Q: What does DFT-r2SCAN give for KHoP4O12 (C2/c)?
A: The shear modulus is 33.7 GPa, the Young's modulus is 78.9 GPa, the Poisson ratio is 0.17, the density is 3.71 g/cm³, the hydrostatic bulk modulus is 38.2 GPa and the universal anisotropy index is 0.50.

Q: What does DFT-r2SCAN give for La2AgAl (P4/mmm)?
A: The shear modulus is 24.5 GPa, the Young's modulus is 63.4 GPa, the Poisson ratio is 0.29, the density is 6.20 g/cm³, the hydrostatic bulk modulus is 51.1 GPa and the universal anisotropy index is 0.84.

Task: estimate the r2SCAN+U result for Fe3O2(PO4)2 (P2_1/c).
Answer: shear modulus 47.9 GPa, Young's modulus 126 GPa, Poisson ratio 0.31, density 3.76 g/cm³, hydrostatic bulk modulus 106 GPa and universal anisotropy index 1.1

Task: estimate the r2SCAN+U result for BaSrFeO4 (Cmcm).
Answer: shear modulus 57.7 GPa, Young's modulus 147 GPa, Poisson ratio 0.28, density 5.78 g/cm³, hydrostatic bulk modulus 111 GPa and universal anisotropy index 0.20

Task: estimate the DFT-r2SCAN result for BaNi3As2 (C2/m).
Answer: shear modulus 25.3 GPa, Young's modulus 68.1 GPa, Poisson ratio 0.35, density 7.14 g/cm³, hydrostatic bulk modulus 72.5 GPa and universal anisotropy index 4.5

Q: What does DFT-r2SCAN give for double perovskite LiSr2ReO6 (Fm-3m)?
A: The shear modulus is 60.3 GPa, the Young's modulus is 152 GPa, the Poisson ratio is 0.26, the density is 6.38 g/cm³, the hydrostatic bulk modulus is 105 GPa and the universal anisotropy index is 0.35.

Q: What does DFT-r2SCAN give for Ca5Ti2N6 (P-1)?
A: The shear modulus is 45.8 GPa, the Young's modulus is 118 GPa, the Poisson ratio is 0.29, the density is 3.24 g/cm³, the hydrostatic bulk modulus is 93.7 GPa and the universal anisotropy index is 1.2.

Q: What does DFT-r2SCAN give for TiVZn (P21/m)?
A: The shear modulus is 64.7 GPa, the Young's modulus is 163 GPa, the Poisson ratio is 0.26, the density is 6.07 g/cm³, the hydrostatic bulk modulus is 112 GPa and the universal anisotropy index is 0.61.